Computed values

| crystal | symmetry | system | theory | density of states within about 0.4 eV of the Fermi level [states/eV per atom] |
|---|---|---|---|---|
| tetragonal YPt2Ge2 | P4/nmm, No. 129 | neutral Ge monovacancy (V_Ge) (5-fold site), 30-atom cell | optB88-vdW | 0.517 |
| trigonal ordered Sn0.25Si0.75 | P3m1, No. 156 | - | LDA | 0.121 |
| tetragonal Mg4RhGa | I4/mcm, No. 140 | Pb on the Ga site (Pb_Ga), 1 in 4 | AM05 | 0.377 |
| Cu3AsSe4 | I-42m | Pd substituting for As, 1 in 4 | PBEsol | 0.458 |
| monoclinic Sr2ScZrO6 | P2_1/c, No. 14 | - | AM05 | 0.872 |
| cubic Y4Bi3 | I-43d, No. 220 | neutral Y self-interstitial (Y_i), 28-atom cell | PBEsol | 0.892 |
| Ti2Pt2NiCuAl2 | P-4m2 | - | N12 | 0.610 |
| tetragonal SrTaIr2Al | I-4m2, No. 119 | neutral Ir monovacancy (V_Ir), 25-atom cell | r2SCAN | 0.670 |
| Zr4SiC2 | P21/m | neutral Zr vacancy (4-fold site), 28-atom cell | LDA | 0.537 |
| orthorhombic La2Rh4GaAs3 | C222, No. 21 | - | r2SCAN | 0.626 |
| orthorhombic Ir2AuZn4 | Cmmm, No. 65 | Cd on the Zn site (Cd_Zn) (11-fold site), 1 in 16 | r2SCAN | 0.287 |
| hexagonal PtPd3 | P-6m2, No. 187 | Au on the Pt site (Au_Pt), 11.1% Au | PBEsol | 1.682 |